Within DFT (LDA), La2Ni8PtSi in Immm (remark: doubtful: it includes the strain energy of another functional's geometry) is found to have a ΔHf of -0.5 eV/atom.